{"compound": "α-cristobalite SiO2(101) with 4.9 single silanols per nm²", "system": "band of the O-H stretch of hydrogen-bonded OH bonded to Hf and Si (one mode per cell) at the reacting site before the step O-HfCl3* + H2Se → O-HfCl2(SeH)* + HCl (earlier: HfCl4 binds at O-H and loses Cl as HCl), 1.6 nm² cell", "method": "PBEsol", "remark": "not checked against measurements", "per-cell infrared absorption intensity for light polarized normal to the surface [km/mol]": 4.1}